{"compound": "Hf2NbCr3N6", "space_group": "P3m1, trigonal", "system": "at 2.5 GPa", "method": "PBEsol", "relative volume change [%]": -0.862}
{"compound": "Hf4Mn2Fe3Co3", "space_group": "C2/m", "method": "PBEsol", "bulk elastic modulus [GPa]": 170}
{"compound": "PbSi5", "space_group": "Fmm2, orthorhombic", "system": "at 0.5 GPa", "method": "r²SCAN", "unit cell dimension a [Å]": 3.971, "unit-cell edge length b [Å]": 9.597, "c [Å]": 30.17, "calculated density [g cm⁻³]": 4.016, "⟨d_NN⟩ [Å]": 2.401, "shortest Pb–neighbor distance in the first coordination shell [Å]": 2.600}
{"compound": "Sn2GaAlBa2H2", "space_group": "P3m1, trigonal", "system": "uniaxial strain ε = +2.25% along [0001]", "method": "PBEsol", "average electron effective mass [mₑ]": 0.07}
{"compound": "Au4Ni3", "space_group": "Cm", "method": "PET-OMat-S (machine-learned potential)", "bulk elastic modulus [GPa]": 155}
{"compound": "In3S4", "space_group": "Fd-3m, cubic", "system": "biaxially strained by +2% in the (001) plane", "method": "HSE06", "near-Fermi-level density of states (DOS, window half-width ≈ 0.4 eV) [states/eV per atom]": 0.294}
{"compound": "Ni2MnMo", "space_group": "I4/mmm, tetragonal", "method": "PBEsol", "remark": "without LO-TO splitting", "highest-frequency Γ mode without LO–TO splitting [1/cm]": 260}
{"compound": "Mo5W4Nb", "space_group": "P4/mmm, tetragonal", "method": "r²SCAN", "elastic constant C44 [GPa]": 115.4, "ν (Hill average)": 0.292, "polycrystalline P-wave velocity [km s⁻¹]": 5.826, "polycrystalline transverse sound velocity [km s⁻¹]": 3.157, "θ_D^el [K]": 416.9}